tetragonal SrSnO$_{3}$ was studied in DFT-HSE06, where its calculated energy gap equals 3.50 eV. Experimentally, SrSnO3 (orthorhombic perovskite, Pnma) has a band gap of 4.27 eV (indirect).

A neutral missing hydrogen atom (site 4 of 4) in α′-AlH$_{3}$ (supercell of 72 atoms) was studied in vdW-DF, where its total magnetic moment per cell equals 1 Bohr magnetons and its largest local spin magnetic moment μ$_{spin}$ equals 0.275 Bohr magnetons.

V$_{2}$W (No. 164) was studied in r2SCAN+D3(BJ), where its electronic DOS in a window of about ±0.2 eV centered on the Fermi energy equals 1.171 states/eV per atom and its ⟨v$_{F}$⟩ equals 3.479 10⁵ m/s.

KPtF$_{6}$ (No. 166) was studied in DFT-PBEsol, where its mean atomic volume equals 15.1 Å³/atom.